DFT results

When cubic Co4Ti3Ni in No. 229 is calculated with WC, the magnetization M is 0.12 μB per atom.
We ran PBEsol+SOC on tetragonal MnIr3 in No. 123 ((110) in-plane biaxial strain of +2.25%) (remark: not the ground state) and found that its magnetization M is 0.00 μB per atom.